SrAuBi in P4/nmm | HISS+SOC (remark: doubtful: it includes the strain energy of another functional's geometry) | relative energy E_rel (reference: P-6m2 structure) 81.01 meV/atom
Mn2MoN in R3m | HSE06 (remark: doubtful: it includes the strain energy of another functional's geometry) | relative energy E_rel (reference: P-6m2 structure) -101.2 meV/atom
CaAuAs in P-62m | r²SCAN+D3(BJ) (remark: doubtful: it includes the strain energy of another functional's geometry) | relative energy E_rel (reference: P-6m2 structure) 14.78 meV/atom
ordered Hf0.75Ti0.25P in P3m1 | MACE-MPA-0 (machine-learned potential) | relative energy E_rel (reference: P-6m2 structure) -4.76 meV/atom